Calculated properties

[DFT-PBEsol] Au3AsS3 [R3c]: directional harmonic mean hole mass ⟨1/mh*⟩⁻¹ = 0.761 m_e
[DFT (LDA)] Hf2SSe3 [Pm]: directional harmonic mean hole mass ⟨1/mh*⟩⁻¹ = 0.237 m_e